DFT results

crystal, space group, functional, remark, ΔE_f [eV/atom]
BaSrCdAs2, P3m1, PBE, doubtful: it includes the strain energy of another functional's geometry, -0.81
Ge5Si7, Cm, RPBE, doubtful: it includes the strain energy of another functional's geometry, 0.04
NbAl, R-3m, PET-MAD-S 1.6 (machine-learned potential), -, -0.19
Sn3MoS2Se6, P3m1, LDA, doubtful: it includes the strain energy of another functional's geometry, -0.21
Ti2PtNiSi2, P21/m, PBE, -, -0.92
SrVPb2, I4/mmm, PET-OMat-S (machine-learned potential), -, 0.08
YPt2CdP, P4/nmm, LDA, doubtful: it includes the strain energy of another functional's geometry, -0.65
ScBi2GaO6, R3, LAK, doubtful: it includes the strain energy of another functional's geometry, -2.19